Pt2GeSi (Pmma, No. 51) by r2SCAN => a-axis lattice constant 4.944 Å, lattice constant b 4.954 Å, unit-cell edge length c 4.997 Å, density ρ 13.32 g/cm³, ⟨d_NN⟩ 2.468 Å, shortest interatomic contact 2.467 Å
TiNbC (titanium niobium carbide) (P3m1, No. 156) by PBE => a-axis lattice constant 3.085 Å, unit-cell edge length c 4.939 Å, density ρ 6.231 g/cm³, ⟨d_NN⟩ 2.153 Å, shortest interatomic contact 2.138 Å
Ge (P63/mmc), Mg substituting for Ge (site 1 of 2), 1 in 36 by PBEsol (remark: doubtful: the cells may differ in a second way, such as a distortion that only some of them made, so their differences needn't come from the stated change) => a-axis lattice constant 2.982 Å, unit-cell edge length c 9.610 Å, average distance from the impurity site to the 12 nearest atoms 3.030 Å, relative change in volume per atom 0.216 %
Cd2HgSeTe2 (P3m1), Zn substituting for Cd (next to 1 Se and 3 Te), 1 in 8 by r2SCAN => a-axis lattice constant 4.537 Å, unit-cell edge length c 11.03 Å, average distance from the impurity site to the 4 nearest atoms 2.614 Å, relative change in volume per atom -1.829 %
WReS4 (tungsten rhenium sulfide) (C2/m, No. 12) by r²SCAN+D3(BJ) => a-axis lattice constant 25.19 Å, lattice constant b 3.160 Å, unit-cell edge length c 5.494 Å, density ρ 7.749 g/cm³, ⟨d_NN⟩ 2.385 Å, angle between the a and c axes of the conventional cell 102.4 degrees
TaNb2N3 (tantalum niobium nitride) (P-6m2, No. 187), phosphorus atom occupying a nitrogen lattice site (next to 6 Nb), site fraction 1/12 by PBEsol => a-axis lattice constant 2.969 Å, unit-cell edge length c 8.700 Å, average distance from the impurity site to the 6 nearest atoms 2.336 Å, relative change in volume per atom 3.932 %
CdHgSeTe (R3m) by PBEsol => a-axis lattice constant 4.468 Å, unit-cell edge length c 21.87 Å
rocksalt zirconium mononitride (Fm-3m, No. 225) by PBE => a-axis lattice constant 4.584 Å, density ρ 7.259 g/cm³, ⟨d_NN⟩ 2.292 Å, average nearest-neighbor distance around Zr (CN = 6) 2.292 Å [experiment: a = 4.567 Å (NaCl type), density = 7.32 g/cm³ (cubic, 293 K)]
zinc-blende GeC (F-43m), As substituting for C, 1 in 16 by r2SCAN => a-axis lattice constant 4.637 Å, average distance from the impurity site to the 4 nearest atoms 2.311 Å, relative change in volume per atom 4.429 %
L12 Ni3Pd (Pm-3m) by PBE => a-axis lattice constant 3.645 Å
SnPtS4 (tin platinum sulfide), free-standing 2D crystal by PBE => a-axis lattice constant 3.638 Å, lattice constant b 6.284 Å, ⟨d_NN⟩ 2.440 Å, z_max − z_min of the atomic positions 2.811 Å, average nearest-neighbor distance around S (CN = 3) 2.499 Å
KNiFeAs2 (potassium nickel iron arsenide) (I-4m2, No. 119) by PBE => a-axis lattice constant 3.803 Å, unit-cell edge length c 13.84 Å, density ρ 5.035 g/cm³, ⟨d_NN⟩ 2.551 Å, shortest interatomic contact 2.335 Å